{"formula": "SrBe11As2P6", "sg": "I-4m2", "case": "(001) surface", "xc": "r2SCAN+rVV10", "remark": "may be polar", "surface energy σ [J/m2]": 1.88}
{"formula": "PtCuBe₂", "sg": "Fm3̄m, No. 225", "case": "spin-orbit: if heavy", "xc": "the Boltzmann equation for a metal (r2SCAN, scaled by Ziman's formula, with PBEsol's spin-orbit correction)", "ρph(77 K) from Ziman's formula (r2SCAN, with any SOC correction) [μΩ-cm]": 1.39}
{"formula": "Zn3SeS2", "sg": "Imm2", "xc": "ensemble Monte Carlo (on r2SCAN's valleys corrected by HSE06)", "drop in electron drift velocity from its peak to its value at twice the peak field [%]": 35, "electron vd,max [10⁷ cm/s]": 1.83, "field required for 90% of maximum electron velocity [kV/cm]": 42, "Monte Carlo electron mobility along the field [cm2/V·s]": 590, "electric field at peak electron drift velocity [kV/cm]": 55, "average electron energy at 100 kV/cm [eV]": 0.880}
{"formula": "Hf₂Nb", "sg": "P3̄m1, No. 164", "xc": "DFT-r2SCAN", "ρ [g/cm^3]": 12.07, "decomposition energy ΔEd (compound minus competing phases) [meV per atom]": 121, "cohesion energy [eV atom⁻¹]": 6.26, "DOS at the Fermi level [per eV per atom]": 1.48}
{"formula": "LiCd₂", "sg": "Immm, No. 71", "xc": "DFT-r2SCAN", "incompressibility [GPa]": 41}
{"formula": "K₃BaMn₆Ga₂As₈(101̄0) surface", "sg": "P3̄m1, No. 164", "xc": "DFT-r2SCAN", "ionization potential (IP) [eV]": 3.10}
{"formula": "MgHg₂Cd₂Se₅", "sg": "I4̄m2, No. 119", "xc": "r2SCAN+rVV10", "incompressibility [GPa]": 53}
{"formula": "Eu₃Ta₂O₈", "sg": "I4₁/a, No. 88", "xc": "DFT-HSE06", "computed energy gap [eV]": 1.76}
{"formula": "Cu₁₁CoIn₄S₁₆", "sg": "P4̄m2, No. 115", "case": "compare: mixture", "xc": "DFT-PBEsol", "GGA-PBEsol atomic volume [Å3/atom]": 18.54, "energy of formation ΔEf (GGA-PBEsol) [eV atom⁻¹]": -0.378, "PBEsol max. site moment [μB]": 0.00}
{"formula": "Rb2InAlSn4", "sg": "P21", "case": "(100) surface", "xc": "DFT-r2SCAN", "surface energy σ [J/m2]": 0.35}
{"formula": "Sc₂Ti₅O₁₃", "sg": "P1̄, No. 2", "xc": "DFT-r2SCAN", "ρ [g/cm^3]": 4.10, "decomposition energy ΔEd (compound minus competing phases) [meV per atom]": 25, "cohesion energy [eV atom⁻¹]": 6.86}
{"formula": "NiCu₃(100) surface", "sg": "Pm3̄m, No. 221", "case": "spin polarisation off", "xc": "DFT-r2SCAN", "surface energy σ [J/m2]": 1.99}
{"formula": "RbAgHgTe₂(101) surface", "sg": "Pnma, No. 62", "xc": "r2SCAN+rVV10", "surface energy σ [J/m2]": 0.36}
{"formula": "Ra₂ZrSi₂O₈", "sg": "P4bm, No. 100", "xc": "DFT-r2SCAN", "computed energy gap [eV]": 4.91}
{"formula": "CsYCdTe₃", "sg": "Cmcm, No. 63", "case": "temperature: 300", "xc": "Boltzmann equation in PET-MAD, on a structure that the potential relaxed and DFT didn't", "isotropic average of the lattice thermal conductivity κl at 300 K from MLP-based BTE calculations [W m-1 K-1]": 0.80, "lattice thermal conductivity (LTC) along the highest-LTC direction, MLFF-based BTE, 300 K [W m-1 K-1]": 1.15, "min. principal κL (300 K, BTE, MLIP) [W m-1 K-1]": 0.32, "κph anisotropy ratio (max/min, 300 K, MLFF + BTE)": 3.62, "orientation-averaged phonon thermal conductivity at 300 K excluding phonon-isotope scattering (BTE with MLIP force constants) [W m-1 K-1]": 0.80, "average fractional linewidth Γ/ω at T = 300 K from the phonon BTE with an ML potential [%]": 2.80}
{"formula": "LiNiRhSb", "sg": "P4/nmm, No. 129", "xc": "DFT-r2SCAN", "remark": "the magnetic order is undecided", "maximum atomic magnetic moment μ_max [μB]": 0.11, "magnetic polarization J [T]": 0.04, "absolute DOS spin polarization at EF [%]": 6, "E(lowest non-FM order) − E(FM) [meV per magnetic atom]": 1}